Computed values

| compound | symmetry | system | theory | remark | result |
|---|---|---|---|---|---|
| NbZr2O6 | Immm, No. 71 | - | SevenNet-0 (machine-learned potential) | - | lowest optical phonon frequency at Γ (imaginary shown as negative) 63.07 1/cm |
| CsCl-type ScRu | - | +3% biaxial strain in the (111) plane, other dimensions held | PET-OMAD-S (machine-learned potential) | - | lowest optical phonon frequency at Γ (imaginary shown as negative) 189.3 1/cm |
| Ta2AlCN2 | Pm, No. 6 | - | MACE-MPA-0 (machine-learned potential) | - | lowest optical phonon frequency at Γ (imaginary shown as negative) 66.67 1/cm |
| Cd2TiGeO6 | R3, No. 146 | - | MACE-MPA-0 (machine-learned potential) | - | lowest optical phonon frequency at Γ (imaginary shown as negative) 100.8 1/cm |
| Lu4Ti3O12 | R-3 | - | SevenNet-l3i5 (machine-learned potential) | - | lowest optical phonon frequency at Γ (imaginary shown as negative) 56.82 1/cm |
| YScO3 (yttrium scandate) | R3c, No. 161 | - | DFT-PBEsol | - | lowest optical phonon frequency at Γ (imaginary shown as negative) 166.4 1/cm |
| MgCu2-type SrAl2 | Fd-3m, No. 227 | - | DFT-PBEsol | - | lowest optical phonon frequency at Γ (imaginary shown as negative) 131.4 1/cm |
| Si2CGe | P-4m2 | - | PET-OMAD-S (machine-learned potential) | - | lowest optical phonon frequency at Γ (imaginary shown as negative) 179.7 1/cm |
| W6CdPbSe6 | P-6, No. 174 | - | PET-OMat-S (machine-learned potential) | - | lowest optical phonon frequency at Γ (imaginary shown as negative) 32.14 1/cm |
| CoTaSi2 | Pmmm | - | DFT-PBE | - | lowest optical phonon frequency at Γ (imaginary shown as negative) -155.7 1/cm |
| Li2O (lithia) | Pn-3m, No. 224 | - | rigid-ion Morse (force field) | - | lowest optical phonon frequency at Γ (imaginary shown as negative) -61.01 1/cm |
| antiperovskite ZnCNi3 | - | on the lattice of MgCNi3 | DFT (LDA) | - | lowest optical phonon frequency at Γ (imaginary shown as negative) 141.3 1/cm |
| ScInSn | F-43m, No. 216 | - | DFT-PBE | - | lowest optical phonon frequency at Γ (imaginary shown as negative) 98.07 1/cm |
| AgCuAl | P3m1, No. 156 | - | EAM (force field) | - | lowest optical phonon frequency at Γ (imaginary shown as negative) 77.65 1/cm |
| BSb (boron antimonide) | - | atomically thin sheet | DFT-PBEsol | - | lowest optical phonon frequency at Γ (imaginary shown as negative) -163.4 1/cm |
| Nb2C (niobium subcarbide) | P-3m1, No. 164 | - | DFT (r2SCAN) | - | lowest optical phonon frequency at Γ (imaginary shown as negative) 154.2 1/cm |
| FeCoSi | P-3m1, No. 164 | - | PET-OMat-S (machine-learned potential) | - | lowest optical phonon frequency at Γ (imaginary shown as negative) 183.0 1/cm |
| GeSc2SeTe3 | Imm2, No. 44 | - | PET-OMat-S (machine-learned potential) | - | lowest optical phonon frequency at Γ (imaginary shown as negative) -60.76 1/cm |
| ZrV4N5 | R-3m, No. 166 | - | GFN1-xTB (tight binding) | doubtful: it relaxed to a cell whose proportions differ from the given one's by over 8% | lowest optical phonon frequency at Γ (imaginary shown as negative) 73.49 1/cm |
| AlBN2 | P-6m2, No. 187 | at 3 GPa | PBE+D3(BJ) | - | lowest optical phonon frequency at Γ (imaginary shown as negative) -164.3 1/cm |
| TiHfCN | P4/mmm, No. 123 | +1.6% uniaxial strain along [001], other dimensions held | PET-OMAD-S (machine-learned potential) | - | lowest optical phonon frequency at Γ (imaginary shown as negative) 213.9 1/cm |
| PbSi2Ge3 | Cm, No. 8 | - | MACE-MPA-0 (machine-learned potential) | - | lowest optical phonon frequency at Γ (imaginary shown as negative) 53.64 1/cm |
| KLaHf2O6 | P4/mmm, No. 123 | - | DFT-PBEsol | - | lowest optical phonon frequency at Γ (imaginary shown as negative) -60.23 1/cm; mean electronic dielectric constant ε∞ 4.606; orientationally averaged refractive index in the long-wavelength limit 2.146; birefringence (ne − no) -0.037 |
| cubic Laves phase Au2Pb | - | +0.8% biaxial strain in the (001) plane | EAM (force field) | - | lowest optical phonon frequency at Γ (imaginary shown as negative) 43.68 1/cm |
| SnGeO2 | P4/nmm | +4.5% biaxial strain in the (001) plane | r2SCAN+rVV10 | - | lowest optical phonon frequency at Γ (imaginary shown as negative) -170.6 1/cm |
| FeB-type TiSi | Pnma | - | PET-OMat-S (machine-learned potential) | - | lowest optical phonon frequency at Γ (imaginary shown as negative) 166.3 1/cm |
| Cd5S2Se2Te | R3m | - | PET-OMat-S (machine-learned potential) | - | lowest optical phonon frequency at Γ (imaginary shown as negative) 23.34 1/cm |
| ordered Ta0.75Nb0.25S2 | - | atomically thin sheet, +1% biaxial strain in its plane | DFT (r2SCAN) | - | lowest optical phonon frequency at Γ (imaginary shown as negative) 96.83 1/cm |
| ordered Hf0.25Ti0.75Si2 | C222, No. 21 | - | PET-MAD-S 1.6 (machine-learned potential) | - | lowest optical phonon frequency at Γ (imaginary shown as negative) 115.7 1/cm |
| ZrNiGe2Si2 | C2, No. 5 | - | PET-OMat-S (machine-learned potential) | - | lowest optical phonon frequency at Γ (imaginary shown as negative) -34.42 1/cm |
| AgAsBr4 | C2/m, No. 12 | - | PBE+D3(BJ) | - | lowest optical phonon frequency at Γ (imaginary shown as negative) -59.07 1/cm |
| Ti3AlN | Pm-3m, No. 221 | +3% uniaxial strain along [110] | DFT-PBEsol | - | lowest optical phonon frequency at Γ (imaginary shown as negative) 176.5 1/cm |